First-principles data

formula, space group, theory, energy of formation [eV per atom]
ZrTiW12, "Cmmm, #65", MACE-MPA-0 (machine-learned potential), 0.01